Task: estimate the HSE06 result for Sr2Cu2CoO2Se2 (space group I4/mmm).
Answer: maximum local spin moment 2.698 μB

Q: What does HSE06 give for ZnRuLaSrBa<sub>2</sub>O<sub>8</sub> (space group Amm2)?
A: The maximum local spin moment is 2.098 μB.

Q: What does PBEsol give for a (010) surface slab of Cu<sub>2</sub>Ba<sub>3</sub>O<sub>5</sub> (thickness t ≈ 8 Å (ordered-cell indices), Sr substitution at the outermost Ba sites)?
A: The maximum local spin moment is 0.269 μB.

Q: What does mBJ give for a Ta atom occupying an Al lattice site (Ta<sub>Al</sub>) in orthorhombic perovskite scandium aluminate (on 1 of 8 sublattice sites) (remark: doubtful: differences from other cells or methods may come from unequal k-meshes, smearings or other settings)?
A: The maximum local spin moment is 1.101 μB.

Task: estimate the LDA result for a vanadium atom occupying a Sb lattice site (site 2 of 2) in GST124 (space group R3m) (on 1 of 8 sublattice sites).
Answer: maximum local spin moment 2.054 μB

Task: estimate the r2SCAN result for Ca5VO6 (space group C2/m) (remark: not the ground state).
Answer: maximum local spin moment 2.408 μB

Q: What does r2SCAN+D3(BJ)-ATM give for the (010) surface of RuBa<sub>2</sub>O<sub>2</sub>Se<sub>2</sub> (space group C2/m) (film 4.0 angstroms in thickness)?
A: The maximum local spin moment is 1.147 μB.

Task: estimate the WC result for KRuO3 (space group P21/c) (remark: doubtful: the k-mesh, or the interpolation on it, may be too coarse).
Answer: maximum local spin moment 0.147 μB

Task: estimate the MS1 result for GdRbO<sub>2</sub> (space group R-3m).
Answer: maximum local spin moment 6.821 μB

Task: estimate the LDA+U result for UNI (space group P4/nmm).
Answer: maximum local spin moment 2.001 μB

Q: What does PBEsol give for TiCr<sub>2</sub>MnSe<sub>6</sub> (space group R3)?
A: The maximum local spin moment is 3.425 μB.

Task: estimate the HSE06 result for the (010) surface of FeGeOS (space group P2<sub>1</sub>2<sub>1</sub>2<sub>1</sub>) (film 7.2 angstroms in thickness).
Answer: maximum local spin moment 3.290 μB

Task: estimate the r2SCAN result for a P atom occupying a Te lattice site (P<sub>Te</sub>) in Sr<sub>2</sub>OTe (space group P4/nmm) (on 1 of 8 sublattice sites) (remark: doubtful: differences from other cells or methods may come from unequal k-meshes, smearings or other settings).
Answer: maximum local spin moment 0.672 μB

Q: What does PBEsol give for the (001) surface of NiPd<sub>4</sub>Fe<sub>4</sub> (space group I4/mmm) (film 3.6 angstroms in thickness)?
A: The maximum local spin moment is 3.034 μB.

Q: What does PBEsol give for a neutral native Ag interstitial (Ag<sub>i</sub>) in AgReF<sub>6</sub> (space group R-3) (32-atom simulation cell)?
A: The maximum local spin moment is 1.256 μB.

Task: estimate the r2SCAN result for Mg2CrAl3S8 (space group R-3m).
Answer: maximum local spin moment 3.009 μB

Task: estimate the PBEsol result for MnYCsBr<sub>6</sub> (space group P312).
Answer: maximum local spin moment 4.478 μB

Q: What does HSE06 give for the (100) surface of Hf2TiCrN4 (space group I-4m2) (10.9 Å film) (remark: doubtful)?
A: The maximum local spin moment is 3.484 μB.

Task: estimate the HSEsol result for the (100) surface of Ru<sub>2</sub>ScKO<sub>6</sub> (space group Imm2) (film 5.6 angstroms in thickness).
Answer: maximum local spin moment 1.133 μB

Q: What does r2SCAN give for a Re atom occupying a Ta lattice site (Re<sub>Ta</sub>) in α-strontium metatantalate (on 1 of 8 sublattice sites) (remark: doubtful: differences from other cells or methods may come from unequal k-meshes, smearings or other settings)?
A: The maximum local spin moment is 1.032 μB.

Q: What does LDA+U give for the (010) surface of iron(II) niobate (space group C2/m) (film 5.6 angstroms in thickness)?
A: The maximum local spin moment is 3.743 μB.

Task: estimate the PBEsol result for Al<sub>2</sub>FeLiO<sub>6</sub> (space group C2/m) (remark: not the ground state).
Answer: maximum local spin moment 2.322 μB

Q: What does r2SCAN give for Mn<sub>4</sub>C (space group Pm-3m) (remark: doubtful: a reported test of magnetic order or of stability may not show what is said of it)?
A: The maximum local spin moment is 4.003 μB.

Q: What does HSEsol give for CuMg<sub>4</sub>O<sub>5</sub> (space group I4/mmm)?
A: The maximum local spin moment is 0.773 μB.

Task: estimate the r2SCAN result for a neutral As vacancy defect (v<sub>As</sub>) in KAs<sub>4</sub>O<sub>6</sub>Br (space group P6/mmm) (36-atom simulation cell).
Answer: maximum local spin moment 0.289 μB

Task: estimate the r2SCAN result for a Pt atom occupying a Cr lattice site (Pt<sub>Cr</sub>) in potassium chromite (space group C2/m) (on 1 of 8 sublattice sites).
Answer: maximum local spin moment 2.863 μB

Q: What does HSEsol give for La2ZnCrO6(11-20) (space group R-3) (5.5 Å film) (remark: doubtful: the result may have an error that comes from the set-up or the analysis)?
A: The maximum local spin moment is 1.685 μB.

Task: estimate the HSE12 result for rock salt praseodymium monoxide.
Answer: maximum local spin moment 2.357 μB

Task: estimate the r2SCAN+D3(BJ) result for a Te atom occupying an I lattice site (Te<sub>I</sub>) in LaFBrI (space group R3m) (on 1 of 7 sublattice sites) (remark: doubtful).
Answer: maximum local spin moment 0.631 μB

Q: What does r2SCAN give for the (001) surface of TiTa<sub>2</sub>O<sub>6</sub> (space group P4<sub>2</sub>/mnm) (film 8.9 angstroms in thickness)?
A: The maximum local spin moment is 0.000 μB.

Task: estimate the PBEsol result for the (110) surface of GaFeMn (space group I4mm) (film 7.3 angstroms in thickness) (remark: doubtful: the cells may be in different spin or electronic states, so their differences needn't come from the stated change).
Answer: maximum local spin moment 2.565 μB

Task: estimate the r2SCAN+rVV10 result for the (110) surface of FeNaFr<sub>2</sub>Cl<sub>6</sub> (space group Fm-3m) (film 14.6 angstroms in thickness).
Answer: maximum local spin moment 4.066 μB